## Ba4PbO5 (I4)
r2SCAN meta-GGA results
shortest Pb–O bond length: 2.15 Å
shortest Ba–O bond length: 2.70 Å

## Cu9S8 (Fm-3m)
r2SCAN meta-GGA results
shortest Cu–S bond length: 2.18 Å

## RhGeO4 (I41md)
r2SCAN meta-GGA results
shortest Ge–O bond length: 1.87 Å
shortest Rh–O bond length: 1.93 Å

## Fe4B6O12S (Cm)
r²SCAN+U results
shortest B–O bond length: 1.47 Å
shortest Fe–O bond length: 2.00 Å
shortest Fe–S bond length: 2.32 Å